First-principles data

1. hexagonal TlBi2 [P6/mmm]: RPBE (remark: +1.77 eV on another face) RPBE ΔE_ads(*N) 1.99 eV
2. (001)-oriented K2NiF4-type Sr2VO4 surface: RPBE RPBE ΔE_ads(*N) 3.15 eV
3. Dy3SiS2 [Immm], (103) surface: RPBE RPBE ΔE_ads(*N) -0.33 eV
4. (131)-oriented orthorhombic ZrSn2 surface [Fddd]: RPBE RPBE ΔE_ads(*N) -0.92 eV